compound & case & method & remark & result \\
\hline
(Y, Al) co-substituted perovskite BaTiO$_3$ (3 Y on Ba sites and 3 Al on Ti sites per 8 formula units) & one special quasirandom structure, stress-free, space group P1 & r2SCAN+rVV10 & not checked against measurements & share of O in the valence band edge 0.96; share of Ti in the conduction band edge 0.91; share of O in the conduction band edge 0.08 \\
Ca-site-substituted CaTiO$_3$ in the perovskite structure (4 Pb per 8 f.u.) & single SQS, zero stress, space group P42mc & r2SCAN+rVV10 & not checked against measurements; functionals give different forms of the perovskite cell; one mode may be slightly unstable & share of O in the valence band edge 0.67; share of Pb in the valence band edge 0.30; share of Ti in the conduction band edge 0.97 \\
rutile TiO2 with 1 Pb for Ti and 2 F for O in 16 formula units & lowest arrangement found, stress-free, space group C2 & r2SCAN+rVV10 & not checked against measurements; the rutile cell can't hold a distortion that may lower it & share of O in the valence band edge 0.42; share of Pb in the valence band edge 0.34; share of Ti in the valence band edge 0.23; share of Ti in the conduction band edge 0.95; share of O in the conduction band edge 0.05 \\
B-doped rock-salt MgO with 2 Mg vacancies (4 B for Mg in 16 formula units) & space group Cm, lowest-energy configuration sampled, fully relaxed at zero pressure & r2SCAN+rVV10 & not checked against measurements; the rock-salt cell is partly reconstructed & share of O in the valence band edge 0.96; share of O in the conduction band edge 0.55; share of Mg in the conduction band edge 0.26; share of B in the conduction band edge 0.18 \\
rutile TiO2 with 2 La for Ti and 1 W for Ti in 16 formula units & lowest arrangement found, stress-free, space group P1 & r2SCAN+rVV10 & not checked against measurements; the rutile cell is partly reconstructed; the rutile cell can't hold a distortion that may lower it & share of O in the valence band edge 0.97; share of Ti in the conduction band edge 0.84; share of O in the conduction band edge 0.08; share of W in the conduction band edge 0.07 \\